At the PBEsol+DMFT level, VZn2Ga (P4/mmm) shows a largest local d moment surviving at long times in the paramagnet of 0.326 μ_B, a largest instantaneous d-electron local moment of 1.972 μ_B and a quasi-particle mass in units of the bare band mass of 1.367.